DFT results

## monoclinic Co5IrPd6 (space group Cm), far pair
DFT (r2SCAN) results
shortest Ir–Ir distance: 6.412 angstrom